HSE run on Mg14MnVO16 (P4/mmm) finished: electronic permittivity = 3.19, refractive index = 1.79, birefringence = 0.017, reflectance below the gap = 0.080, electronic polarisability = 30.6 Å³ per formula unit
HSE run on Ca4Al6O12S (I-43m) finished: electronic permittivity = 2.58, refractive index = 1.61, birefringence = 0.000, reflectance below the gap = 0.054, electronic polarisability = 30.2 Å³ per formula unit
HSE run on BaSrCa2Sb2O (I4mm) finished: electronic permittivity = 7.39, refractive index = 2.72, birefringence = 0.143, reflectance below the gap = 0.214, electronic polarisability = 32.8 Å³ per formula unit
HSE run on Pt₃P₂S₈ (P3̄m1, No. 164) finished: electronic permittivity = 5.53, refractive index = 2.35, birefringence = 0.058, reflectance below the gap = 0.163, electronic polarisability = 44.2 Å³ per formula unit
r²SCAN run on bixbyite-type promethium oxide finished: electronic permittivity = 3.95, ionic permittivity = 10.2, refractive index = 1.99, birefringence = 0.000, reflectance below the gap = 0.109, electronic polarisability = 9.94 Å³ per formula unit
r²SCAN run on V₃BiSr₂O₁₁ (P1̄, No. 2) finished: electronic permittivity = 4.07, ionic permittivity = 13.0, refractive index = 2.02, birefringence = 0.072, reflectance below the gap = 0.114, electronic polarisability = 29.7 Å³ per formula unit
r2SCAN and r2SCAN+rVV10 run on CuBr-IV (P4/nmm) finished: electronic permittivity = 4.70, ionic permittivity = 4.67, refractive index = 2.17, birefringence = 0.133, reflectance below the gap = 0.136, electronic polarisability = 5.63 Å³ per formula unit; vs lab value: CuBr (F-43m): electronic permittivity = 4.08 (square of refractive index); CuBr (cubic, F-43m): refractive index = 2.12
r2SCAN+U and HSE06 run on wolframite-type iron(III) niobate finished: electronic permittivity = 5.56, ionic permittivity = 23.9, refractive index = 2.36, birefringence = 0.146, reflectance below the gap = 0.164, electronic polarisability = 9.45 Å³ per formula unit
HSE run on Cu₂YO₄ (C2/c, No. 15) finished: electronic permittivity = 5.84, refractive index = 2.42, birefringence = 0.546, reflectance below the gap = 0.172, electronic polarisability = 11.2 Å³ per formula unit
r²SCAN run on B2 magnesium oxide finished: electronic permittivity = 3.40, ionic permittivity = 89.2, refractive index = 1.84, birefringence = 0.000, reflectance below the gap = 0.088, electronic polarisability = 1.91 Å³ per formula unit; vs lab value: MgO (Fm-3m): electronic permittivity = 3.01, refractive index = 1.74 (at 589 nm)
HSE run on K₃OCl (Pnma, No. 62) finished: electronic permittivity = 2.45, refractive index = 1.56, birefringence = 0.002, reflectance below the gap = 0.049, electronic polarisability = 10.2 Å³ per formula unit
r2SCAN and r2SCAN+rVV10 run on InSmBa₂Se₅ (Cmc2₁, No. 36) finished: electronic permittivity = 6.21, ionic permittivity = 7.19, refractive index = 2.49, birefringence = 0.099, reflectance below the gap = 0.182, electronic polarisability = 41.0 Å³ per formula unit
r2SCAN+rVV10 and PBEsol+U run on UPt₃Cs₂Se₆ (Fmmm, No. 69) finished: electronic permittivity = 7.61, ionic permittivity = 5.44, refractive index = 2.76, birefringence = 0.721, reflectance below the gap = 0.219, electronic polarisability = 56.6 Å³ per formula unit
r2SCAN and r2SCAN+rVV10 run on MgCaBaAs₂ (Cmc2₁, No. 36) finished: electronic permittivity = 8.09, ionic permittivity = 8.52, refractive index = 2.84, birefringence = 0.035, reflectance below the gap = 0.230, electronic polarisability = 23.4 Å³ per formula unit
HSE run on Ge₂TeSe (R3̄m, No. 166) finished: electronic permittivity = 46.5, refractive index = 6.82, birefringence = 0.124, reflectance below the gap = 0.554, electronic polarisability = 21.8 Å³ per formula unit
r2SCAN and r2SCAN+rVV10 run on Sr₅As₃H (P6₃/mcm, No. 193) finished: electronic permittivity = 7.79, ionic permittivity = 18.7, refractive index = 2.79, birefringence = 0.098, reflectance below the gap = 0.223, electronic polarisability = 40.3 Å³ per formula unit
r2SCAN+U and HSE06 run on VZrO₄ (I4₁/a, No. 88) finished: electronic permittivity = 5.40, ionic permittivity = 28.2, refractive index = 2.32, birefringence = 0.119, reflectance below the gap = 0.159, electronic polarisability = 9.09 Å³ per formula unit
r2SCAN+U and HSE06 run on β-manganese dioxide finished: electronic permittivity = 8.50, ionic permittivity = 13.4, refractive index = 2.92, birefringence = 0.204, reflectance below the gap = 0.239, electronic polarisability = 4.73 Å³ per formula unit; vs lab value: refractive index = 2.4 (pyrolusite, at 589 nm)
HSE run on Ba2HfSeS3 (Immm) finished: electronic permittivity = 6.03, refractive index = 2.46, birefringence = 0.147, reflectance below the gap = 0.177, electronic polarisability = 29.7 Å³ per formula unit
r2SCAN and HSE06 run on TcRb₂F₆ (P3̄m1, No. 164) finished: electronic permittivity = 2.24, ionic permittivity = 3.71, refractive index = 1.50, birefringence = 0.025, reflectance below the gap = 0.040, electronic polarisability = 10.3 Å³ per formula unit
r²SCAN run on Sr3CaGe2 (Ibam) finished: electronic permittivity = 12.0, ionic permittivity = 24.0, refractive index = 3.47, birefringence = 0.187, reflectance below the gap = 0.305, electronic polarisability = 38.5 Å³ per formula unit
HSE run on Al₂SrSb₂O₇ (R32, No. 155) finished: electronic permittivity = 3.19, refractive index = 1.79, birefringence = 0.130, reflectance below the gap = 0.080, electronic polarisability = 19.5 Å³ per formula unit
HSE run on Sb6O7(SO4)2 (Ccc2) finished: electronic permittivity = 3.86, refractive index = 1.96, birefringence = 0.085, reflectance below the gap = 0.106, electronic polarisability = 39.7 Å³ per formula unit
HSE run on M-YTaO4 (C2/c) finished: electronic permittivity = 4.07, refractive index = 2.02, birefringence = 0.111, reflectance below the gap = 0.114, electronic polarisability = 8.89 Å³ per formula unit